r²SCAN predicts that an O atom (bonded to 1 In and 2 Ga; 3.21 Å from the defect) at interstitial H (charge +1; as a hydroxyl; nearest metals Ga at 2.4 Å, Ga at 2.4 Å, Ga at 3.0 Å, Ga at 3.1 Å and In at 3.4 Å) in amorphous In-Ga oxide (In:Ga = 1:2) (remark: such values missed their lab check; a learned potential made the glass) has a quadrupole coupling C_Q of ¹⁷O of 4.58 MHz and a field-gradient asymmetry η of 0.73.